r2SCAN run on MgGeAs2 (Pna2_1) finished: mean electron mass = 0.40 m_e
r2SCAN run on Ba4Cu2AsP (P2/m) (remark: doubtful) finished: mean electron mass = 0.35 m_e
r2SCAN run on RbCsIn2Se4 (P-6m2) finished: mean electron mass = 0.18 m_e
r2SCAN+D3(BJ)-ATM run on AlNbO4 (F-43m) finished: mean electron mass = 2.38 m_e
PBEsol run on Mg4ZnS5 (I-4m2) finished: mean electron mass = 0.24 m_e
PBEsol run on Ag2BiGaTe4 (I-4) finished: mean electron mass = 0.28 m_e
AM05 run on CsRbLi2Te2 (P4mm) finished: mean electron mass = 0.25 m_e
PBEsol run on Sc4In2YN7 (R3m) finished: mean electron mass = 0.47 m_e
LAK run on Ba2AuAlO4 (P4/mmm) (remark: doubtful) finished: mean electron mass = 0.99 m_e
PBEsol run on AgZnSH (R-3m) finished: mean electron mass = 0.56 m_e
HSE06 run on InGa5ScP7 (R3m) (remark: doubtful) finished: mean electron mass = 1.69 m_e
PBEsol run on FrAu2CuS2 (C2/m) finished: mean electron mass = 0.32 m_e
r2SCAN run on HgCd3S2Se2 (R3m) finished: mean electron mass = 0.07 m_e
AM05+U run on Cd6S3Se2Te (P31m) finished: mean electron mass = 0.08 m_e
r2SCAN run on MgCdZn2O4 (I-4m2) finished: mean electron mass = 0.22 m_e
PBEsol run on Cs5CuSb2 (R-3m) finished: mean electron mass = 0.20 m_e
MN15-L run on Mg4TaNbN6 (C2) finished: mean electron mass = 0.60 m_e
LDA run on Sr2SiN2F2 (P-3m1) finished: mean electron mass = 0.52 m_e
r2SCAN run on BaHfN2 (I-42d) (remark: doubtful) finished: mean electron mass = 0.84 m_e
LDA run on ordered Mg0.6Zn0.4Se (I-4m2) finished: mean electron mass = 0.14 m_e
PBEsol run on Cs2CaCdP2 (P-4m2) finished: mean electron mass = 0.20 m_e
AK13 run on SrCuBiTe3 (P2_1/m) finished: mean electron mass = 0.50 m_e
LDA run on Li2BaSrP2 (Imm2) (remark: doubtful) finished: mean electron mass = 0.41 m_e
r2SCAN run on ordered ZnSe0.4Te0.6 (R3m) finished: mean electron mass = 0.13 m_e
PBEsol run on Mg2FeH6 (Fm-3m) finished: mean electron mass = 0.86 m_e
r2SCAN run on ScPO4 (Cmmm) finished: mean electron mass = 0.55 m_e
HSE06+D3(BJ) run on InPS3 (Cmc2_1) finished: mean electron mass = 0.33 m_e
r2SCAN run on ZnInAlS4 (I-4) finished: mean electron mass = 0.26 m_e
r2SCAN run on In2Ga5As7 (R3m) (remark: doubtful: the gap is so narrow that the bands may be inverted) finished: mean electron mass = 0.03 m_e
r2SCAN run on Cd3ZnSe3Te (Cm) finished: mean electron mass = 0.10 m_e
r2SCAN+D3(BJ) run on BaSe2O6 (R3) finished: mean electron mass = 1.72 m_e
WC run on HgScOSe (C2/m) finished: mean electron mass = 0.76 m_e